According to r²SCAN+rVV10, the etch step *Ga + *OH + HF(g) + HF(g) → *Ga-F + HF(g) + H2O(g) (HF turning OH into H2O, with a second HF as the proton's relay) on GaN(0001), with OH on three in four of the top Ga atoms and H2O on the rest (1.05 nm² cell) (remark: not checked against measurements; a higher saddle may lie on the way; the polar slab has an unscreened field; the saddle covers only a later part of the step; the saddle covers only part of the step; the saddle may be that of another motion; the surface is metastable, as it has a lower form) has a backward barrier from an intermediate of 0.44 eV.
At the transition-state theory on HSE06-D3(BJ)//r²SCAN+rVV10 level, the etch step (*O)3SiF + Cl(g) → (*O)2SiClF + *O• (Cl• breaking the Si-O back bond, from the Si side) on amorphous SiO2 surface with an F coverage of 4.1 nm⁻² (initial bond lengths at one Si site: Si–F 1.56 Å, Si–O 1.61, 1.62, 1.63 Å, cell area 1.45 nm²) (remark: this method missed its lab check on barriers; one patch of a glass that a learned potential made; one site of one small amorphous model; semilocal DFT tends to lower or remove radicals' barriers; the surface is metastable, as it has a lower form) shows a log10 of the unimolecular rate constant in s⁻¹ at 25 °C, adsorbed state to transition state of -8.1, a log10 of the unimolecular rate constant in s⁻¹ at 250 °C, adsorbed state to transition state of 0.6 and a log10 of the unimolecular rate constant in s⁻¹ at 600 °C, adsorbed state to transition state of 5.3.